Task: estimate the GW (G₀W₀@PBE) result for W4S5Se3 [Pm, monoclinic] (Pm order with 55% unlike pairs).
Answer: calculated Eg^dir 1.643 eV

Q: What does HSE06@PBE give for cubic perovskite YAlO3 (at 10 GPa)?
A: The calculated Eg^dir is 5.435 eV.

Q: What does PBE0@PBE give for NaLaHf2O6 [P4/mmm, tetragonal] (at 3 GPa)?
A: The calculated Eg^dir is 6.285 eV.

Task: estimate the HSE06@PBE result for Na6Cl5I [Cmmm, orthorhombic].
Answer: calculated Eg^dir 5.698 eV

Task: estimate the HSE06@PBE result for GaAl2Sb3 [Imm2, orthorhombic] (+2.25% uniaxial strain along [010], other dimensions held).
Answer: calculated Eg^dir 1.391 eV

Task: estimate the PBE result for InAlO3 [P6_3/mmc, hexagonal] (+1% uniaxial strain along [0001], other dimensions held).
Answer: calculated Eg^dir 2.620 eV

Q: What does GLLB-SC give for β-NaS [P6_3/mmc, hexagonal] (+1% biaxial strain in the (0001) plane)?
A: The calculated Eg^dir is 2.882 eV.

Q: What does PBE give for a freestanding sheet of Bi2InSbTe6?
A: The calculated Eg^dir is 0.900 eV.